Calculated properties

Crystal & Symmetry & Method & ⟨d$_{NN}$⟩ (Ir site, 8-fold coordination) [Å] \\
\hline
Rh$_2$Ir$_4$In$_7$Sn & #6 & DFT-r2SCAN & 2.733 \\